Simulation summary

1. the aqueous cleavage of the Si-F bond of Si(OSiH3)3-F (a cluster model of fluorinated SiO2) by OH⁻, 3 further explicit waters, etchant at 1 mol/L, associative path: ωB97M-V/SMD//B3LYP-D4 (remark: this method missed its lab check; rough, as its top isn't a saddle) per-bond log10 TST rate (rate in s⁻¹) for 1 M etchant at T = 25 °C 5.9, per-bond log_10(k_TST/L mol⁻¹ s⁻¹) at 25 °C in the dilute limit 5.9
2. Pd2Si (P-62m), bound B–vacancy pair, with the vacancy on the Si site,, the lowest of the inequivalent Si sites: RPBE on rescaled r²SCAN geometries (remark: not checked against measurements; includes the vacancy's move to another kind of site) base-10 logarithm of the number of vacancies per host atom needed to bind half of the boron atoms at 100 °C -18.9, base-10 logarithm of the number of vacancies per host atom needed to bind half of the boron atoms at 400 °C -10.6, base-10 logarithm of the number of vacancies per host atom needed to bind half of the boron atoms at 800 °C -6.8
3. wurtzite GaN, substitutional S on the N site paired with substitutional Li on the Ga site (SN–LiGa), charge +1, spin 1, about Cs symmetry, nucleus: Ga with 3 N at 1.91 to 1.93 Å and 1 S at 2.29 Å, 4.87 Å from the atom with the most spin: DFT-HSE06 (remark: the isotropic part lacks core polarization) A_iso(⁶⁹Ga) -4.46 MHz, Ga-69 dipolar hyperfine constant A_dip (A∥ = A_iso + 2A_dip) 1.15 MHz
4. oxygen vacancy (V_O) close to the interface of ZnO(11-20) with amorphous Al2O3, 4.2 Å into the amorphous Al2O3 from interface 2, at a site bonded to 3 Al: DFT-HSE06 (remark: one site in one model; one charge is only metastable; this method missed its lab check; includes rebonding) ε_vert(0→+1) − E_VBM(ZnO) 0.79 eV, relaxation energy after the vertical transition from charge 0 to +1 1.82 eV, ΔQ = (Σ mi ΔR_i²)^½ between charge states +1 and 0 4.2 amu^½ Å
5. reactant complex of the gas-phase protolysis Ru(acac)2(CO)2 + HCl → Ru(acac)Cl(CO)2 + Hacac, singlet; Hacac: acetylacetone (enol), acac: acetylacetonate: ωB97X-D3(BJ) relative entropy at 298 K and 1 bar (vs. separated reactants) -130.1 J/(mol K), Σq_Hirshfeld (atoms of reactant 1) 0.08 e
6. a-InGaO (In:Ga = 1:1), nearest metal to an H on metal at interstitial H (charge -1): LAK ΔSCF on r²SCAN geometries (remark: not checked against measurements; a learned potential made the glass; without the cell's charged background, about 0.2 eV higher per unit of positive charge; some sites include a lasting rearrangement of the glass; most sites probably have a lower form) Ga 2p binding energy minus its mean value in the defect-free film (averaged over 20 Ga sites) -0.32 eV, minimum Ga 2p core-level binding-energy shift over 20 Ga sites (relative to the Ga mean in the defect-free film) -0.66 eV, highest gallium 2p binding-energy shift among the 20 sites occupied by gallium, with that element's mean in the defect-free film taken as zero 0.07 eV, mean Ga 2p binding-energy shift of the 7 sites coordinated by 3 O and 1 H, referenced to the mean for Ga in the defect-free film -0.21 eV, mean Ga 2p binding-energy shift of the 12 sites coordinated by 4 O and 1 H, referenced to the mean for Ga in the defect-free film -0.38 eV, In 3d binding energy minus its mean value in the defect-free film (averaged over 12 In sites) -0.25 eV
7. monoclinic HfO2 (P21/c), La on Hf's site, charge +2, spin 3/2, about C1 symmetry, nucleus: Hf with 7 O at 2.00 to 2.31 Å, 7.45 Å from the atom with the most spin: DD-PBE0 on HSE06 geometries (remark: a lower, rearranged state exists) Voronoi atomic spin population ρ -0.013 electrons
8. amorphous In-Zn oxide (In:Zn = 1:3), Zn atom (bonded to 4 O; 3.19 Å from the defect) at an O vacancy holding one H (charge -1; as H on metal; the missing O was bonded to 1 In and 3 Zn; nearest metals Zn at 1.3 Å, In at 2.0 Å, Zn at 2.1 Å, Zn at 2.3 Å and Zn at 3.1 Å): HSE06 on r²SCAN geometries (remark: such values missed their lab check; a learned potential made the glass; it may ionize in a larger cell; metals trap two of the electrons, and in HSE06 such forms are almost never as stable as charge +1) ⁶⁷Zn NMR quadrupolar coupling parameter C_Q 27.4 MHz
9. Q³ α-cristobalite SiO2(101) surface (4.9 SiOH nm⁻²), band of the bend of OH bonded to B and Hf (mixed with the bend of OH bonded to Hf and Si; the lower in wavenumber of 2 such; one mode per cell) at the reacting site after the step B-O-H* + HfCl4 → B-O-HfCl3* + HCl (earlier: BCl3 binds at O-H and loses Cl as HCl, then H2O replaces the grafted group's Cl with OH, releasing HCl (twice)), 1.6 nm² cell: rev-vdW-DF2 (remark: not checked against measurements; the product may have lower forms) surface-normal component of the infrared intensity per cell 24 km/mol
10. Cu (Fm-3m), Ge-O pair (Ge on Cu's site and interstitial O), 108-site supercell, 1.87 Å apart, sharing no host neighbours, O beside 5 Cu: DFT-r2SCAN V_rel(pair) − ΣV_rel(isolated defects) 0.6 Å3, maximum host-atom displacement 0.19 Å, partial charge on germanium from Bader analysis 0.46 e, minimum Ge-Cu distance 2.36 Å, off-center displacement of Ge 0.43 Å, partial charge on oxygen from Bader analysis -1.20 e
11. β-Si3N4(0001) with 6.0 NH2 and 6.0 NH per nm², after adsorbing 5.3 HF per nm², 1.50 nm² cell: r²SCAN+rVV10 (remark: from a provisional projection) ⟨ICOHP⟩ of intact Si–N back bonds, before modification, surface Si sites taking up 1 added F -8.21 eV, bond-averaged ICOHP for intact back bonds from surface Si with 1 added F to neighboring N, after modification -8.46 eV
12. the gas-phase oxidative addition Ru(Me-amd)2(CO) + CH3OH → RuH(Me-amd)2(CH3O)(CO), Me-amd: N,N'-dimethylacetamidinate: PBE0-D3(BJ)//ωB97X-D3(BJ) (remark: the same calculation in ωB97M-V missed its lab check on activation energies; part of the path wasn't followed, so the barrier may be higher) activation enthalpy ΔH‡ at 298 K for the singlet pathway from isolated reactants 71.1 kJ mol⁻¹